DFT results

amorphous form of InGaZnO<sub>4</sub>, In atom (bonded to 5 O; to 6 O without the defect; 2.28 Å from the defect) at an O vacancy (charge 0; the missing O was bonded to 3 In and 1 Zn; nearest metals In at 1.7 Å, Zn at 1.7 Å, In at 2.3 Å, In at 2.6 Å and Ga at 3.6 Å) | LAK on r²SCAN geometries (remark: such values missed their lab check, which had only other elements; a learned potential made the glass; the sign means little, as η is near 1) | ¹¹⁵In C_Q: -195 MHz